rev-vdW-DF2//r2SCAN+rVV10 gives the reaction Hf(NMe2)4 → Hf(NMe2)3* + NMe2* (Hf(NMe2)4 = tetrakis(dimethylamido)hafnium) at a full inhibitor layer of (dimethylamino)dimethyl(octyl)silane (bound by SiMe2(nOct)(NMe2) → SiC12H28N* + ½ H2; 1.3 per nm²) on bare Cu(111) slab (A = 1.48 nm² per cell) (remark: not checked against measurements; the inhibitors move aside, over an unknown barrier) a reaction energy (from the separated reactants to the adsorbed products) of 0.85 eV.
scalar-relativistic r2SCAN predicts that an isolated pair of neutral Nb and W atoms (lowest electronic state found, relative to the separate atoms) (remark: not checked against measurements) has an interaction energy (0.8 Å apart) of 608.2 eV, an interaction energy (0.9 Å apart) of 360.4 eV and an interaction energy (1 Å apart) of 214.4 eV.
r2SCAN with HSE06 band edges gives a Ti_{i} center in ScAl7N8 [Cm, monoclinic] (alloy with ordered site occupancies) (remark: a lower state may be missing; less sure for a partly filled d or f shell; the host's gap may be too narrow) a transition level above valence band (+2/+1) of 3.74 eV, a transition level below conduction band (+2/+1) of 1.61 eV, a transition level above valence band (+1/0) of 4.70 eV, a transition level below conduction band (+1/0) of 0.65 eV, a transition level above valence band (0/-1) of 5.10 eV and a transition level below conduction band (0/-1) of 0.25 eV.
r2SCAN-D4//ωB97X-D3(BJ) gives the gas-phase dissociation SnCl3(OtBu) → SnCl3 + OtBu (remark: not checked against measurements) a bond dissociation energy at 0 K of 2.94 eV.